Calculated properties

Q: What does r2SCAN give for InRhZr6 (R-3) (remark: metallic, and in good metals electrons carry most of the heat)?
A: The Pugh's ratio B/G is 2.04, the P-wave velocity VP is 4.67 km s⁻¹, the speed of sound (transverse waves) is 2.54 km s⁻¹, the mean sound velocity vm is 2.84 km s⁻¹, the Debye temperature is 304 K and the κL,min is 0.70 W/m-K.

Q: What does r2SCAN give for Co21Re2B6 (Fm-3m) (remark: metallic, and in good metals electrons carry most of the heat)?
A: The Pugh's ratio B/G is 2.34, the P-wave velocity VP is 6.46 km s⁻¹, the speed of sound (transverse waves) is 3.37 km s⁻¹, the mean sound velocity vm is 3.77 km s⁻¹, the Debye temperature is 528 K and the κL,min is 1.6 W/m-K.

Task: estimate the r2SCAN result for Ba2Ag(PO4)2 (C2/m).
Answer: Pugh's ratio B/G 2.57, P-wave velocity VP 4.65 km s⁻¹, speed of sound (transverse waves) 2.35 km s⁻¹, mean sound velocity vm 2.64 km s⁻¹, Debye temperature 307 K and κL,min 0.80 W/m-K

Q: What does r2SCAN+U give for quadruple perovskite Fe4Cu3LuO12?
A: The Pugh's ratio B/G is 2.12, the P-wave velocity VP is 7.29 km s⁻¹, the speed of sound (transverse waves) is 3.92 km s⁻¹, the mean sound velocity vm is 4.38 km s⁻¹, the Debye temperature is 606 K and the κL,min is 1.8 W/m-K.

Task: estimate the r2SCAN result for Ag6Y5La (Cmmm) (remark: metallic, and in good metals electrons carry most of the heat).
Answer: Pugh's ratio B/G 2.50, P-wave velocity VP 3.89 km s⁻¹, speed of sound (transverse waves) 1.99 km s⁻¹, mean sound velocity vm 2.22 km s⁻¹, Debye temperature 228 K and κL,min 0.52 W/m-K

Q: What does r2SCAN give for Cu3PtY3 (Imm2) (remark: metallic, and in good metals electrons carry most of the heat)?
A: The Pugh's ratio B/G is 4.33, the P-wave velocity VP is 3.79 km s⁻¹, the speed of sound (transverse waves) is 1.59 km s⁻¹, the mean sound velocity vm is 1.80 km s⁻¹, the Debye temperature is 195 K and the κL,min is 0.51 W/m-K.

Task: estimate the r2SCAN result for MnCo2Zn2 (R-3m) (remark: metallic, and in good metals electrons carry most of the heat).
Answer: Pugh's ratio B/G 2.17, P-wave velocity VP 5.16 km s⁻¹, speed of sound (transverse waves) 2.76 km s⁻¹, mean sound velocity vm 3.08 km s⁻¹, Debye temperature 398 K and κL,min 1.1 W/m-K

Q: What does r2SCAN give for Pd3NiTi3As4 (Pm) (remark: metallic, and in good metals electrons carry most of the heat)?
A: The Pugh's ratio B/G is 2.66, the P-wave velocity VP is 5.23 km s⁻¹, the speed of sound (transverse waves) is 2.62 km s⁻¹, the mean sound velocity vm is 2.94 km s⁻¹, the Debye temperature is 346 K and the κL,min is 0.91 W/m-K.

Task: estimate the r2SCAN+rVV10 result for C16H10S2 (P-1).
Answer: Pugh's ratio B/G 2.55, P-wave velocity VP 3.41 km s⁻¹, speed of sound (transverse waves) 1.73 km s⁻¹, mean sound velocity vm 1.94 km s⁻¹, Debye temperature 259 K and κL,min 0.77 W/m-K

Q: What does r2SCAN give for ZnRh4Mg3 (R-3m) (remark: metallic, and in good metals electrons carry most of the heat)?
A: The Pugh's ratio B/G is 2.05, the P-wave velocity VP is 5.43 km s⁻¹, the speed of sound (transverse waves) is 2.95 km s⁻¹, the mean sound velocity vm is 3.30 km s⁻¹, the Debye temperature is 404 K and the κL,min is 1.1 W/m-K.

Q: What does r2SCAN give for Au2Ba3 (R-3c) (remark: metallic, and in good metals electrons carry most of the heat)?
A: The Pugh's ratio B/G is 2.40, the P-wave velocity VP is 2.32 km s⁻¹, the speed of sound (transverse waves) is 1.20 km s⁻¹, the mean sound velocity vm is 1.35 km s⁻¹, the Debye temperature is 113 K and the κL,min is 0.21 W/m-K.

Q: What does r2SCAN give for MnCr2GeSe6 (R3)?
A: The Pugh's ratio B/G is 1.88, the P-wave velocity VP is 4.77 km s⁻¹, the speed of sound (transverse waves) is 2.66 km s⁻¹, the mean sound velocity vm is 2.97 km s⁻¹, the Debye temperature is 320 K and the κL,min is 0.74 W/m-K.